DFT results

| Formula | Space group | Case | Theory | Remark | Result |
|---|---|---|---|---|---|
| Sn₄PtS₁₀ | P3̄m1 | neutral platinum-on-tin antisite (Pt_Sn) (site 2 of 2), 45-atom cell, from the pure elements | HSE06+D3(BJ) | doubtful: it includes the strain energy of another functional's geometry | formation energy E_f 0.2 eV |
| SrYF₅ | C2/c | substitutional bromine on the fluorine site (Br_F) (2-fold site), 1 in 20 | WC | doubtful: it includes the strain energy of another functional's geometry | ΔE_sub 3.7 eV |
| NbRu2Pt | P4/mmm | neutral Pt-on-Nb antisite, 32-atom cell, from the pure elements | HSE06 hybrid DFT | doubtful: it includes the strain energy of another functional's geometry | formation energy E_f 3.3 eV |
| zircon-type ScVO4 | I41/amd | Ta substituting for Sc, 1 in 6 | r2SCAN meta-GGA | - | ΔE_sub 3.3 eV |
| Cu₂AlBS₄ (100) surface | I4̄ | 5.1 Å film | r2SCAN+rVV10 | doubtful: the cells may differ in a second way, such as a distortion that only some of them made, so their differences needn't come from the stated change | EA 4.2 eV |
| cobalt phosphoselenide (010) surface | Pca2₁ | 11.1 Å film | DFT-LDA | - | calculated band-gap energy 0.5 eV |
| Pd8Ga2Ge | Immm | - | DFT (PBEsol) | - | Debye temperature ΘD from the average sound velocity 288.9 K |
| Li₂H₆S₃O | Cm | - | HSE06+D3 | doubtful: the cell and its end members may not have kept one structure | ΔH_mix relative to LiH₃O₂ (C2/m) and LiH₃S₂ (C2/m) 61.32 meV atom⁻¹ |
| CaAg2Si2 | Fmmm | - | HSE06 hybrid DFT | - | N(E) within ~0.4 eV of EF 0.241 states/eV per atom |
| Cr3Si-type Nb₃Rh | - | substitutional molybdenum on the rhodium site (Mo_Rh), 1 in 8 | r2SCAN meta-GGA | - | unit-cell edge length a 5.156 Å; average distance from the dopant site to its 12 nearest neighbors 2.879 Å; ΔV/V (per-atom volumes) 0.424 % |
| Ba3ScRu2O9 | P-3m1 | K substituting for Ba (site 1 of 2), 1 in 6 | r2SCAN meta-GGA | - | N(E) within ~0.4 eV of EF 0.447 states/eV per atom; net spin magnetization integrated over the cell 0.000 μB; largest atomic spin magnetic moment 1.647 μB |
| Fe₃Al₂B₂ (100) surface | Cmmm | 5.8 Å film | r2SCAN meta-GGA | - | net magnetization 0.8 Bohr magnetons per atom |
| Ti₄As₃ | I4̄3d | - | r2SCAN meta-GGA | - | unit-cell edge length a 7.663 Å |
| CrPO5 | P4/n | - | DFT-LDA | - | net magnetization 0.1 Bohr magnetons per atom |
| Co₁₀Ni₃Pt₃ | Imm2 | - | MACE-MPA-0 (machine-learned potential) | - | ΔHf 0.0 eV/atom |
| Be₃Cd₁₂AsSe₁₄ | I4̄ | - | r2SCAN+D4 | - | largest atomic spin magnetic moment 0.300 μB |